First-principles data

At the r²SCAN level, the Zn interstitial (Zn_{i}) in tetragonal ordered Ge0.25Si0.75 (P-4m2, no. 115) shows a binding energy of one added Zn atom of -2.31 eV, a voltage for one added Zn atom of -1.15 V, a volume that one added Zn atom takes up of 10.8 Å³ and a change of the cell's net moment with one Zn atom added of 0.00 μB.